Simulation summary

According to r²SCAN+rVV10 on rev-vdW-DF2 geometries, an ordered monolayer of the sulfonic acid C10H5F17O3S (R-SO3H → RSO3* + ½ H2, R = 1H,1H,2H,2H-perfluorodecyl) on pristine Ru(0001) (coverage 2.27 molecules nm⁻², 1 per surface cell) (remark: not checked against measurements) has a SAM formation energy per molecule vs the unfunctionalized surface and gas-phase precursor (negative if exothermic) of -2.66 eV and a work function of the bare surface of 5.16 eV. At the r²SCAN ΔSCF on r²SCAN+rVV10 geometries level, a C atom (bonded to 2 H and 2 C) of intact adsorbed Si(nPr)(OMe)3 on bare (100) face of TiN (at a coverage of 0.56/nm²) (remark: not checked against measurements) shows an initial-state part of the C 1s shift (relative to C bonded to 2 H and 2 C in gaseous Si(nPr)(OMe)3, after adding the adsorbate-free surface's work function) of 0.30 eV. At the rev-vdW-DF2 level, the band of the Si-O stretch of OH bonded to Si (mixed with the motion of the slab's own bonds; the lower in wavenumber of 2 such; 3 modes per cell) on amorphous SiO₂ surface model (OH coverage = 4.1 nm⁻²) (computational cell 1.5 nm² in area) (remark: not checked against measurements; one small patch, and a learned potential made the glass) shows an IR intensity per cell with the field normal to the surface of 50 km/mol. According to HISS, O-deficient site (V_O) with added N close to the a-HfO₂/a-InGa₃Zn₂O₈ interface (a-HfO₂ side of interface 1, d = 5.8 Å) (remark: one site in one model; a lower structure may be missing; includes a wider rearrangement of the stack; not checked against measurements) has a binding energy of N relative to a free N atom (positive if bound), Fermi level at the VBM of amorphous InGa₃Zn₂O₈ of 9.98 eV and an E_bind of N (isolated-atom reference, positive = stable against loss of the atom), EF at mid-gap of amorphous InGa₃Zn₂O₈ of 4.26 eV. According to PBEsol on HSE06 geometries, an O–Nb defect pair (Oᵢ–Nb_Zr) in monoclinic ZrO₂ (charge -2, spin 1/2, about C1 symmetry, nucleus: Nb with 8 O at 2.04 to 2.39 Å, part of the defect and with the most spin) (remark: not checked against measurements) has a ⁹³Nb quadrupole coupling constant e²Qq/h of 68.6 MHz. At the HSE06 on r²SCAN geometries level, an O atom (bonded to 1 Ga and 3 Zn; 3.85 Å from the defect) at two interstitial H from a split H2 (charge 0; as one H on metal and a hydroxyl; the metals nearest to either H are Zn at 1.7 Å, Zn at 1.7 Å, Zn at 2.3 Å, Ga at 2.4 Å and Ga at 2.6 Å) in amorphous InGaZnO4 of low density (5.53 g/cm³) (remark: such values missed their lab check; a learned potential made the glass) shows a ¹⁷O quadrupole coupling constant (C_Q) of 2.20 MHz. At the PBEsol on rescaled r²SCAN geometries level, TaSi2 in P6222 (remark: not checked against measurements) shows an area-normalised bulk conductance in the ballistic limit ([11-2-3] direction, 300 K) of 0.381 ×10¹⁵ S/m². At the RPBE on r²SCAN geometries level, vacancy-mediated migration of Na in hexagonal TaN in No. 187 (on the Ta sublattice, in a pair with one Ta vacancy) (remark: not checked against measurements; a structure wasn't relaxed in its final electronic state) shows a solute–vacancy binding energy (positive = attractive) of 0.85 eV.